HISS run on V_N–2H complex near the Al2O3/GaN(0001) interface, 1.5 Å into the GaN from interface 1, the Ga face, (0001), of GaN against Al2O3 (remark: one site in one model; a metastable level in HSE06; the passivant doesn't stay bonded at the defect; the defect moves or rebonds away from this site; includes a wider rearrangement of the stack; its depth differs with its charge; the same calculation in HSE06 missed its lab check) finished: Fermi level position above the GaN VBM where the stable charge state changes between +3 and +2 = 3.16 eV